Computed values

ωB97X-D3(BJ) run on gaseous CBr3⁻, singlet, anion of: tribromomethyl radical finished: distance between the central C atom and a coordinating Br atom = 2.025 Å, Br–C–Br angle = 103 °
ωB97X-D3(BJ) run on gaseous CBr2I⁺, singlet, cation of: dibromoiodomethyl radical finished: distance between the central C atom and a coordinating Br atom = 1.802 Å, internuclear separation R(C–I) = 1.998 Å, Br–C–Br angle = 119 °, angle between the C–Br and C–I bonds = 120 °